HSE06 ΔSCF on r2SCAN+rVV10 geometries predicts that a surface Hf atom (bonded to 4 O and 2 F, and to Cl of the adsorbate; 1.0 Å below the adsorbate-free surface's top heavy atom) beside intact adsorbed SiMe3Cl on fluorine-terminated m-HfO2(001) with a bridging F density of 7.6 nm⁻² (coverage 0.95 per nm²) (remark: its lab check passed, but had no case like this; one of several forms of this termination; the surface is metastable, as it has a lower form; its calibration, in a metal, may not carry over; at best metastable, as a reacted form is lower; less sure for a transition metal in a compound) has a binding energy Eb of the hafnium 4f7/2 level with respect to the vacuum level of the surface without adsorbates (calibrated to one measured line) of 22.71 eV. HSE06 ΔSCF on r2SCAN+rVV10 geometries gives a Hf atom (bonded to 4 N, and to 2 N of the surface) of intact adsorbed Hf(NEtMe)4 on pristine AlN (10-10) facet (coverage 0.59 per nm²) (remark: its lab check passed, but had no case like this; partly dissociated, with a bond stretched by over 18%; its calibration, in a metal, may not carry over; at best metastable, as a reacted form is lower; less sure for a transition metal in a compound) a binding energy Eb of the hafnium 4f7/2 level with respect to the vacuum level of the surface without adsorbates (calibrated to one measured line) of 21.67 eV.